Calculated properties

Task: estimate the r²SCAN+rVV10 result for a (001) slab of orthorhombic Pr(HPO3)(H2PO2)·2H2O (space group P212121) (top layer H, then H and H).
Answer: cleavage energy per unit area 22.5 meV/Å^2 and half the trace of the surface stress tensor (tensile positive) -0.1 N/m

Task: estimate the r²SCAN+U+rVV10 result for a (001) slab of orthorhombic Cl1 O1 V1 (space group Pmmn) (top layer Cl, then V).
Answer: cleavage energy per unit area 15.4 meV/Å^2 and half the trace of the surface stress tensor (tensile positive) 0.1 N/m